First-principles data

formula & symmetry & case & method & remark & result \\
\hline
diffusion of the interstitial H along the Σ5 (310)[001] symmetric tilt grain boundary in CsCl-type RhAl & - & - & PBEsol & not checked against measurements & migration barrier E$_{m}$, [001] direction 0.24 eV; migration barrier E$_{m}$, [1-30] direction 1.20 eV; lowest-direction migration energy relative to bulk -0.12 eV; migration barrier in the easiest direction minus the bulk's, plus the segregation energy -1.54 eV \\
wurtzite GaN & #186 & Cr$_{i}$ migration, path: the lowest for long-range travel within one plane, charge +3 & HSE06 & not checked against measurements & activation energy for migration 2.21 eV; activation volume for migration (positive when the barrier increases with pressure) 6.1 Å^3 \\
WSi2 & I4/mmm & Na migration by the vacancy mechanism, on Si's site, paired with a vacancy of Si & RPBE on r2SCAN geometries & not checked against measurements; activation energies built on it missed their lab check & migration barrier within the (001) plane 0.96 eV; upper bound on the barrier to 3D long-range migration, E$_{m}$ 1.70 eV; highest saddle-point energy for solute jumps, relative to the most stable solute–vacancy pair 0.22 eV \\
AlNi & #221 & vacancy-assisted zinc migration, on Al's site, paired with a vacancy of Al & PBEsol on r2SCAN geometries & not checked against measurements; an upper bound; activation energies built on it missed their lab check & migration barrier in all three dimensions 2.06 eV; highest saddle-point energy for solute jumps, relative to the most stable solute–vacancy pair 1.92 eV \\
Si vacancy on Si-terminated fluorite CoSi2(311) & - & ideal cut, lowest-energy termination & RPBE & the same calculation in r2SCAN missed its lab check on pure metals' adatoms; a lower path may exist; this ideal face wouldn't be stable in equilibrium & migration barrier across [0-11] 1.06 eV; Q$_{⊥}$ (E$_{f}$ + E$_{m}$) for diffusion perpendicular to [0-11], stoichiometric crystal at 300 °C 1.37 eV \\
corundum (Al$_{2}$O$_{3}$) & - & vacancy-mediated silicon diffusion on the aluminum sublattice, path: the lowest for long-range travel within one plane, charge -2 & r2SCAN & not checked against measurements & activation energy for migration 2.26 eV; activation volume for migration (positive when the barrier increases with pressure) 4.5 Å^3; biaxial strain sensitivity of the activation energy for migration, (001) plane, tension positive -76 meV/%; minimum strain derivative of the migration barrier over orientations, uniaxial stress along [100] (tensile strain positive) -95 meV/%; max. dE_m/dε over orientations (uniaxial stress ∥ [100], tensile ε > 0) 36 meV/% \\
NTa$_{2}$ & #162 & Co$_{i}$ migration & r2SCAN & not checked against measurements & migration barrier within the (001) plane 1.93 eV; migration barrier in all three dimensions 2.63 eV; highest saddle-point energy along the Co diffusion path relative to bulk Co 5.68 eV \\
diffusion of the Si self-interstitial along the coincidence interface of B20 CoSi(001) with Ru(0001) & - & matched at 5:15 surface cells, rotated by 11.6°, Ru strained by 2.5% and -1.4% & r2SCAN & this method missed its lab check; an idealized interface; the host has moments that may be an artifact; not relaxed in its magnetic state; the interface was relaxed in a higher electronic state & migration barrier E$_{m}$, [100] direction 1.89 eV; migration barrier E$_{m}$, [010] direction 1.89 eV \\
cubic diamond (C) & - & Ag$_{i}$ migration, path: the lowest for long-range travel, charge 0 & r2SCAN & a change of spin could lower the barrier & activation energy for migration 6.20 eV \\
Mo5Si3 & I4/mcm & Si vacancy & r2SCAN & this method missed its lab check on diffusion in compounds & E$_{m}$ along c 0.98 eV; activation energy for diffusion along c (formation + migration), stoichiometric crystal at 300 °C 2.51 eV \\
alpha-Ti & - & vacancy-mediated molybdenum diffusion on the titanium sublattice, path: the lowest for long-range travel & r2SCAN & - & activation energy for migration 0.40 eV \\
the Ru vacancy on Ru/Si-terminated CsCl-type RuSi(211) & - & ideal cut & PBEsol & the same calculation in r2SCAN missed its lab check on pure metals' adatoms; a lower path may exist; this ideal face wouldn't be stable in equilibrium & migration barrier across [01-1] 3.41 eV \\
Ru & #194 & Ru vacancy pair & r2SCAN & this method missed its lab check on diffusion in compounds, but not in pure metals & activation energy for migration within the ab plane 1.27 eV; activation energy for diffusion perpendicular to the c axis, defect formation energy plus migration barrier 6.73 eV; E$_{m}$ along c 1.27 eV; Q$_{c}$ (formation plus migration) 6.73 eV \\
diffusion of the Ir self-interstitial along the Σ5 (310)[001] symmetric tilt grain boundary in CsCl-type IrAl & - & - & r2SCAN & not checked against measurements & migration barrier E$_{m}$, [001] direction 2.30 eV \\
alpha-Ge & - & In$_{i}$ migration, path: the lowest for long-range travel, charge +1 & HSE06 & - & activation energy for migration 1.31 eV \\
Al$_{8}$Mo$_{3}$ & #12 & molybdenum self-interstitial (Mo$_{i}$), cell with β = 101° & r2SCAN & this method missed its lab check on diffusion in compounds; its lowest form is Mo on Al's site plus Al interstitial; a lower path may exist; the path runs obliquely to this direction & E$_{m}$ along c 0.96 eV; activation energy for diffusion along c (formation + migration), stoichiometric crystal at 300 °C 6.62 eV; E$_{sp}$ − E$_{unrec}$ (∥ c), saddle point minus unreconstructed defect 0.67 eV \\
cubic BAs & F-43m & Cl migration by the interstitial mechanism, path: the lowest for long-range travel, charge +1 & HSE06 & not checked against measurements & activation energy for migration 1.70 eV; activation volume for migration (positive when the barrier increases with pressure) 2.0 Å^3; strain derivative of the migration barrier for biaxial strain in the (001) plane (tensile positive), minimum over orientations -107 meV/%; biaxial strain sensitivity of the activation energy for migration, (001) plane, tension positive, signed maximum over orientations 131 meV/%; minimum strain derivative of the migration barrier over orientations, uniaxial stress along [110] (tensile strain positive) -98 meV/%; max. dE_m/dε over orientations (uniaxial stress ∥ [110], tensile ε > 0) 84 meV/% \\
the Si adatom on Mo/Si-terminated A15 Mo3Si(100) & - & ideal cut, lowest-energy termination & PBEsol & the same calculation in r2SCAN missed its lab check on pure metals' adatoms & hopping barrier in the faster of two perpendicular in-plane directions 0.69 eV; activation energy of diffusion, formation plus migration (along the faster of two perpendicular surface axes, stoichiometric crystal at 300 °C) 1.44 eV; slow-axis migration energy (slower of two orthogonal surface axes) 0.69 eV; activation energy of diffusion, formation plus migration (along the slower of two perpendicular surface axes, stoichiometric crystal at 300 °C) 1.44 eV \\
TiSi2 & Fddd & Nb migration by the interstitial mechanism, axes a < b < c & RPBE on r2SCAN geometries & not checked against measurements; a lower, disordered structure isn't counted & activation energy for migration in the [101] direction 1.49 eV; migration barrier in all three dimensions 1.57 eV; highest saddle-point energy along the Nb diffusion path relative to bulk Nb 4.07 eV; ΔE (true interstitial − most stable form, on a host atom's site) 0.28 eV; direct interstitial hopping barrier (no intermediate substitutional configuration) 1.29 eV \\
AlNTi$_{2}$ & #194 & vacancy-assisted tungsten migration, on Al's site, paired with a vacancy of Al & r2SCAN & not checked against measurements; activation energies built on it missed their lab check & migration barrier within the (001) plane 1.24 eV; highest saddle-point energy for solute jumps, relative to the most stable solute–vacancy pair 1.24 eV \\
Ni2Al3 & P-3m1 & Al on Ni's site paired with one Ni vacancy & PBEsol & the same calculation in r2SCAN missed its lab check on diffusion in compounds; a lower path may exist & activation energy for migration within the ab plane 2.16 eV; Q⊥c (formation plus migration), stoichiometric crystal at 300 °C 3.21 eV; diffusion barrier within the basal plane with the lowest metastable state along the pathway as the energy zero 1.98 eV; E$_{m}$ along c 2.63 eV; activation energy for diffusion along c (formation + migration), stoichiometric crystal at 300 °C 3.68 eV \\
A-type La$_{2}$O$_{3}$ & - & Ni$_{i}$ migration, path: the lowest for long-range travel within one plane, charge 0 & r2SCAN & not checked against measurements & activation energy for migration 0.69 eV; activation volume for migration (positive when the barrier increases with pressure) -3.7 Å^3; biaxial strain sensitivity of the activation energy for migration, (001) plane, tension positive 152 meV/%; minimum strain derivative of the migration barrier over orientations, uniaxial stress along [100] (tensile strain positive) 2 meV/%; max. dE_m/dε over orientations (uniaxial stress ∥ [100], tensile ε > 0) 59 meV/% \\
single Si vacancy at the mixed Si/Ti-terminated TiSi(101) surface (FeB type) & - & ideal cut, lowest-energy termination & PBEsol & the same calculation in r2SCAN missed its lab check on pure metals' adatoms & hopping barrier along [010] 1.49 eV; E$_{a}$ of diffusion ∥ [010], formation energy included, stoichiometric crystal at 300 °C 2.01 eV; migration barrier across [010] 1.80 eV; Q$_{⊥}$ (E$_{f}$ + E$_{m}$) for diffusion perpendicular to [010], stoichiometric crystal at 300 °C 2.32 eV \\
4H-CSi & #186 & N$_{i}$ migration, path: the lowest for long-range travel within one plane, charge -1 & PBEsol & not checked against measurements & activation energy for migration 2.41 eV \\